{"compound": "InGaZnO4 quenched into the amorphous state at 270 K ps⁻¹", "system": "Zn atom (neighbours O at 1.86, 1.88 and 2.00 Å; nearest metal In at 2.82 Å; 4.59 Å from the defect) at an O vacancy holding one H (charge 0; as H on metal; the missing O was bonded to 1 In and 2 Ga; nearest metals Ga at 1.7 Å, Ga at 1.7 Å, Zn at 2.9 Å, In at 3.4 Å and Zn at 3.5 Å)", "method": "LAK on r²SCAN geometries", "remark": "not checked against measurements; a learned potential made the glass; the isotropic part lacks core polarization; this form is never the stable one in HSE06", "⁶⁷Zn isotropic hyperfine parameter A_iso [MHz]": 88.0, "smallest-magnitude ⁶⁷Zn A-tensor principal component [MHz]": 75.0, "⁶⁷Zn hyperfine coupling Ayy (intermediate-magnitude principal value) [MHz]": 80.0, "zinc-67 principal hyperfine parameter A of largest magnitude [MHz]": 108}